formula, space group, case, functional, ⟨q_Bader⟩ over 3 Ge atoms at 3.0 Å from the defect centre [e], ⟨q_Bader⟩ over 3 Ge atoms at 3.3 Å from the defect centre [e], ⟨q_Bader⟩ over 5 Ge atoms at 4.1 Å from the defect centre [e], ⟨q_Bader⟩ over 3 Ge atoms at 5.0 Å from the defect centre [e]
diamond-cubic germanium, Fd-3m, "Si-Sn pair (SiGe–SnGe), at the measured lattice, charge 0", DFT-r2SCAN, -0.09, -0.10, 0.00, 0.00